Calculated properties

the (1 0 0) WPt4Cu3 surface [I4/mmm] (3.9 Å film) was studied in DFT-LDA, where its E_vac − EF equals 5.26 eV.
A (110)-oriented film of PdAuIn2 (about 12 Å thick) was studied in GGA-PBEsol, where its E_vac − EF equals 4.50 eV.